First-principles data

We ran r2SCAN on an extra Ni atom in hydrogenated amorphous silicon carbide (SiC:H) with 42% H (charge +2, mean over cells' lowest sites) (remark: this method missed its lab check; the glass is a bond-switching model) and found that its NN distance around Ni is 1.56 Å.
We ran r2SCAN on Ni_Ga substitutional defect at a 90° Shockley partial with Ga core in Ga1 P1 [#216] (Burgers vector 1/6⟨112⟩, line along ⟨110⟩, glide plane (111), core structure: glide set, with the double-period reconstruction, one defect per 15.4 Å of line) and found that its nearest-neighbor distance of Ni at the dislocation core, charge state 0 is 2.19 Å, its Löwdin Q(Ni), core site, charge state 0 is 0.69 e, its Hirshfeld moment on the Ni atom at the dislocation core (q = 0) is 0.76 μB, its distance from the dislocation core center to the most stable site, q = 0 is 2.8 Å and its excess Voronoi cell volume in the defect-free core at its preferred segregation site (charge state 0) is 5.8 %.
When densified glassy SiO2 with a single Ni interstitial (charge 0 e, most stable site in each amorphous cell, cell-averaged) is calculated with r2SCAN (remark: this method missed its lab check; the glass is a bond-switching model), the NN distance around Ni is 1.81 Å.